Calculated properties

trigonal Al5GaN4AsP in No. 143 was studied in DFT (PBEsol), where its average volume per atom equals 13.7 Å³ per atom.
A B-for-Si substitution (site 1 of 7) in monoclinic GeSi7 in No. 6 (1 of 28 replaced) was studied in PET-MAD-S 1.6 (machine-learned potential), where its substitution energy equals 0.60 eV.
A neutral vacant O site (site 4 of 4) in tetragonal HfZr3O8 in No. 115 (48 atoms/cell) was studied in revPBE, where its theoretical maximum gap around the Fermi energy equals 2.799 eV and its theoretical energy gap between occupied and unoccupied states equals 1.130 eV.
The (010) surface plane of orthorhombic WP2 (5.6 Å thick film) was studied in DFT (PBEsol), where its surface energy γ equals 1.66 J/m^2.
Within r2SCAN meta-GGA, P substituting for Si (site 3 of 8) in Ge3Si4 in R3m (4.17% P) (remark: doubtful) is found to have a total magnetic moment per cell of 0.250 μB and a maximum site-projected spin moment of 0.018 μB.
cubic Zn4SnSiO8 in No. 216 was studied in DFT (PBEsol), where its E_form equals -1.71 eV/atom.
Within DFT (PBEsol), tetragonal La2Pd2Cd in No. 127 is found to have a lattice parameter a of 7.749 Å, a cell parameter along the c axis of 3.952 Å, a mass density of 8.441 g/cm³, an average nearest-neighbour interatomic distance of 2.902 Å and a minimum atomic pair distance r_min of 2.805 Å.
vacancy-ordered double perovskite Cs2HfCl6 was studied in DFT-LDA (remark: doubtful: it includes the strain energy of another functional's geometry), where its E_form equals -2.24 eV/atom.
Within SevenNet-l3i5+D3(BJ) (machine-learned potential), an atomically thin sheet of rhombohedral Sb2STe2 in No. 160 (number of layers: 2) is found to have an energy of cleavage of 0.47 J/m^2.
Within WC+SOC, the (110) surface plane of monoclinic W2MoSi6 in No. 12 (8.5 Å thick film) is found to have an average DOS within approximately ±0.2 eV of the Fermi level of 0.386 states/eV per atom.
Within DFT (PBEsol), the (11-20) surface plane of rhombohedral ScTlSe2 in No. 166 (5.8 Å thick film) is found to have a surface energy γ of 0.67 J/m^2.
orthorhombic BaSi in No. 63 was studied in DFT (PBEsol), where its average DOS within approximately ±0.2 eV of the Fermi level equals 0.336 states/eV per atom.
Within r²SCAN+rVV10, a thin film exposing the (110) face of LiIrGa2 (thickness ≈ 8 Å, Ag substituted for the outermost Li) is found to have an average DOS within approximately ±0.2 eV of the Fermi level of 0.422 states/eV per atom.
Within revPBE, YSc4N5 in C2/m (remark: doubtful: it includes the strain energy of another functional's geometry) is found to have an E_form of -1.92 eV/atom.
The (100) surface of LaCuOS in P4/nmm (6.0 Å film) was studied in RPBE, where its EA equals 2.59 eV.
The (0001) surface plane of β-Sn3N4 (8.7 Å thick film) was studied in PBE+D3, where its E_vac − EF equals 5.71 eV.
cubic KNa in No. 221 was studied in PW91 (remark: doubtful: it includes the strain energy of another functional's geometry), where its mixing energy relative to Na and K in the Im-3m structure equals 16.26 meV atom⁻¹.
Within r2SCAN meta-GGA, trigonal Ga3Al3As3SbP2 in No. 157 is found to have an electron band mass of 0.27 mₑ.
Within DFT (PBEsol), the (11-20) surface plane of rhombohedral In2PAs in No. 160 (8.5 Å thick film) is found to have a theoretical min. direct gap of 1.035 eV.
Within DFT (PBE), an Ag-for-Zn substitution in rhombohedral ZnGeN2 in No. 160 (1 of 7 replaced) is found to have a total magnetic moment per cell of 0.945 μB and a maximum site-projected spin moment of 0.162 μB.
Within DFT (PBE), a neutral Mg vacancy in rutile MgF2 in P42/mnm (24-atom cell, F-rich) (remark: doubtful) is found to have a formation energy E_f of 2.28 eV.
Within DFT-LDA, the (001) surface of AlTaO4 in C2/m (12.3 Å film) is found to have an E_vac − E_VBM of 7.24 eV.
orthorhombic NbWTe4 in No. 31 was studied in PBE+D3(BJ), where its average volume per atom equals 24.7 Å³ per atom.
Sc2Ge2SeS4 in P3m1 was studied in HSE06 hybrid DFT (remark: doubtful: it includes the strain energy of another functional's geometry), where its ΔH_mix relative to Sc2Ge2Se5 (P-3m1) and Sc2Ge2S5 (P-3m1) equals 18.83 meV atom⁻¹.